According to transition-state theory on ωB97M-V//r²SCAN+rVV10, (cyclopentadienyl)tris(dimethylamido)hafnium adsorbed on a full inhibitor layer of trimethoxy(phenyl)silane (bound by SiPh(OMe)3 + H* → SiC8H11O2* + CH4O; 2.5 per nm²), less one molecule per cell, on amorphous HfO<sub>2</sub> with 6.7 OH/nm² (surface cell area 1.19 nm²) (remark: not checked against measurements; one patch of a glass that a learned potential made; the reference layer relaxed to a lower form; with estimated vibrations) has a Arrhenius activation energy of molecular desorption (250 °C) of 1.15 eV, a log10 of the rate constant of molecular desorption in s⁻¹ (150 °C) of 5.4, a log10 of the rate constant of molecular desorption in s⁻¹ (250 °C) of 8.1 and a log10 of the rate constant of molecular desorption in s⁻¹ (350 °C) of 9.8.

According to transition-state theory on optB88-vdW//r²SCAN+rVV10, HfCl4 adsorbed on a full inhibitor layer of phenylphosphonic acid (bound by PhPO3H2 → PC6H6O3* + ½ H2; 2.0 per nm²), less one molecule per cell, on clean tungsten (110) surface (surface cell area 1.48 nm²) (remark: not checked against measurements; with estimated vibrations) has a Arrhenius activation energy of molecular desorption (250 °C) of 2.70 eV, a log10 of the rate constant of molecular desorption in s⁻¹ (150 °C) of -13.8, a log10 of the rate constant of molecular desorption in s⁻¹ (250 °C) of -7.7 and a log10 of the rate constant of molecular desorption in s⁻¹ (350 °C) of -3.5.

According to transition-state theory on optB88-vdW//r²SCAN+rVV10, bis(1-dimethylamino-2-propoxo)copper adsorbed on model SiOCH: methylated a-SiO<sub>2</sub>, 2.8 Si-CH<sub>3</sub> nm⁻², 1.4 OH nm⁻² (surface cell area 1.45 nm²) (remark: not checked against measurements; one patch of a glass that a learned potential made; the slab may have a lower form) has a Arrhenius activation energy of molecular desorption (250 °C) of 1.58 eV, a log10 of the rate constant of molecular desorption in s⁻¹ (150 °C) of 0.3, a log10 of the rate constant of molecular desorption in s⁻¹ (250 °C) of 3.9, a log10 of the rate constant of molecular desorption in s⁻¹ (350 °C) of 6.4 and a log10 of the rate constant of molecular desorption in s⁻¹ (450 °C) of 8.1.

According to transition-state theory on optB88-vdW//r²SCAN+rVV10, Mo(CO)6 adsorbed on a full inhibitor layer of benzenethiol (bound by PhSH → C6H5S* + ½ H2; 2.8 per nm²) on bare TiN(100) (1.78 nm² cell) (remark: not checked against measurements; its electronic state is in doubt; with estimated vibrations) has a Arrhenius activation energy of molecular desorption (250 °C) of 0.53 eV, a log10 of the rate constant of molecular desorption in s⁻¹ (150 °C) of 10.1, a log10 of the rate constant of molecular desorption in s⁻¹ (250 °C) of 11.3 and a log10 of the rate constant of molecular desorption in s⁻¹ (350 °C) of 12.1.

According to transition-state theory on rev-vdW-DF2//r²SCAN+rVV10, Mo(CO)6 adsorbed on a full inhibitor layer of (dimethylamino)dimethyl(octyl)silane (bound by SiMe2(nOct)(NMe2) → SiC12H28N* + ½ H2; 2.6 per nm²) on bare Mo(110) (1.54 nm² cell) (remark: not checked against measurements; with estimated vibrations) has a Arrhenius activation energy of molecular desorption (250 °C) of 0.37 eV, a log10 of the rate constant of molecular desorption in s⁻¹ (150 °C) of 12.0 and a log10 of the rate constant of molecular desorption in s⁻¹ (250 °C) of 12.9.

According to transition-state theory on optB88-vdW//r²SCAN+rVV10, bis(ethylcyclopentadienyl)ruthenium adsorbed on a full inhibitor layer of butylsilane (bound by SiH3(nBu) → SiC4H10* + H2; 6.3 per nm²) on bare Ru(0001) (1.57 nm² cell) (remark: not checked against measurements; the reference layer relaxed to a lower form; with estimated vibrations) has a Arrhenius activation energy of molecular desorption (250 °C) of 0.79 eV, a log10 of the rate constant of molecular desorption in s⁻¹ (150 °C) of 8.8, a log10 of the rate constant of molecular desorption in s⁻¹ (250 °C) of 10.6 and a log10 of the rate constant of molecular desorption in s⁻¹ (350 °C) of 11.8.

At the transition-state theory on rev-vdW-DF2//r²SCAN+rVV10 level, MoCl5 adsorbed on a full inhibitor layer of phenylphosphonic acid (bound by PhPO3H2 + OH* → PC6H6O3* + H2O; 3.6 per nm²) on amorphous Al<sub>2</sub>O<sub>3</sub> with 7.2 OH/nm² (surface cell area 1.11 nm²) (remark: not checked against measurements; one patch of a glass that a learned potential made; the slab has a lower form; with estimated vibrations) shows a Arrhenius activation energy of molecular desorption (400 °C) of 0.69 eV, a log10 of the rate constant of molecular desorption in s⁻¹ (250 °C) of 9.9, a log10 of the rate constant of molecular desorption in s⁻¹ (400 °C) of 11.4 and a log10 of the rate constant of molecular desorption in s⁻¹ (550 °C) of 12.3.

According to transition-state theory on HSE06-D3(BJ)//r²SCAN+rVV10, TiCl4 adsorbed on a full inhibitor layer of acetylacetone (enol) (bound by Hacac + OH* → C5H7O2* + H2O; 2.0 per nm²) on amorphous TiO<sub>2</sub> with 4.1 OH/nm² (surface cell area 1.46 nm²) (remark: not checked against measurements; one patch of a glass that a learned potential made; with estimated vibrations) has a Arrhenius activation energy of molecular desorption (250 °C) of 1.44 eV, a log10 of the rate constant of molecular desorption in s⁻¹ (150 °C) of 0.4, a log10 of the rate constant of molecular desorption in s⁻¹ (250 °C) of 3.7 and a log10 of the rate constant of molecular desorption in s⁻¹ (350 °C) of 5.9.

According to transition-state theory on ωB97M-V//r²SCAN+rVV10, tricarbonyl(trimethylenemethane)ruthenium adsorbed on a full inhibitor layer of 1,2-ethanedithiol (bound by ethanedithiol + NH2* → C2H5S2* + NH3; 3.4 per nm²), less one molecule per cell, on a-Si<sub>3</sub>N<sub>4</sub> surface bearing 4.3 NH<sub>2</sub> groups and 4.3 NH groups per nm² (surface cell area 1.16 nm²) (remark: not checked against measurements; one patch of a glass that a learned potential made; the reference layer relaxed to a lower form; the slab has a lower form; with estimated vibrations) has a Arrhenius activation energy of molecular desorption (250 °C) of 0.79 eV, a log10 of the rate constant of molecular desorption in s⁻¹ (150 °C) of 8.1, a log10 of the rate constant of molecular desorption in s⁻¹ (250 °C) of 10.0 and a log10 of the rate constant of molecular desorption in s⁻¹ (350 °C) of 11.2.

At the transition-state theory on r²SCAN+rVV10 level, bis(ethylcyclopentadienyl)ruthenium adsorbed on a full inhibitor layer of aniline (bound by aniline → C6H6N* + ½ H2; 4.3 per nm²), less one molecule per cell, on clean (110) surface of NiAl (surface cell area 0.92 nm²) (remark: not checked against measurements; crowded by its periodic images; with estimated vibrations) shows a Arrhenius activation energy of molecular desorption (250 °C) of 0.75 eV, a log10 of the prefactor of molecular desorption in s⁻¹ (250 °C) of 18.2, a log10 of the rate constant of molecular desorption in s⁻¹ (150 °C) of 9.3, a log10 of the rate constant of molecular desorption in s⁻¹ (250 °C) of 11.0 and a log10 of the rate constant of molecular desorption in s⁻¹ (350 °C) of 12.2.

At the transition-state theory on rev-vdW-DF2//r²SCAN+rVV10 level, tricarbonyl(trimethylenemethane)ruthenium adsorbed on a full inhibitor layer of (dimethylamino)trimethylsilane (bound by SiMe3(NMe2) → SiC5H14N* + ½ H2; 2.0 per nm²), less one molecule per cell, on clean copper (100) surface (surface cell area 1.01 nm²) (remark: not checked against measurements; with estimated vibrations) shows a Arrhenius activation energy of molecular desorption (250 °C) of 0.84 eV, a log10 of the rate constant of molecular desorption in s⁻¹ (150 °C) of 7.9, a log10 of the rate constant of molecular desorption in s⁻¹ (250 °C) of 9.8 and a log10 of the rate constant of molecular desorption in s⁻¹ (350 °C) of 11.1.

According to transition-state theory on optB88-vdW//r²SCAN+rVV10, tricarbonyl(trimethylenemethane)ruthenium adsorbed on a full inhibitor layer of (dimethylamino)trimethylsilane (bound by SiMe3(NMe2) → SiC5H14N* + ½ H2; 2.0 per nm²), less one molecule per cell, on clean rhodium (111) surface (surface cell area 0.99 nm²) (remark: not checked against measurements; crowded by its periodic images; its electronic state is in doubt; r2SCAN+rVV10's magnetism here may be an artefact; the inhibitors move aside, over an unknown barrier; with estimated vibrations) has a Arrhenius activation energy of molecular desorption (250 °C) of 2.83 eV, a log10 of the rate constant of molecular desorption in s⁻¹ (150 °C) of -14.4, a log10 of the rate constant of molecular desorption in s⁻¹ (250 °C) of -7.9 and a log10 of the rate constant of molecular desorption in s⁻¹ (350 °C) of -3.6.